Within optB88-vdW, a neutral Te vacancy (site 1 of 4) in MoWTe4 (space group P-1) (24-atom cell) is found to have a calculated widest DOS gap near the Fermi level EF of 0.341 eV and a calculated occupied-unoccupied gap of 0.341 eV.

Within AM05, the (110) surface of WAs (space group I41md) (7.1 Å film) (remark: doubtful: it includes the strain energy of another functional's geometry) is found to have an E_surf of 1.5 J/m2.

Zn3Cd2S3Se2 (space group R3m, #160) was studied in PET-OMat-S (machine-learned potential), where its volume equals 24 Å³/atom.

Within GGA-PBEsol, a (100)-oriented surface of Ti2BC (space group P2_1/m, #11) (d_slab = 13.1 Å) is found to have an E_surf of 1.8 J/m2.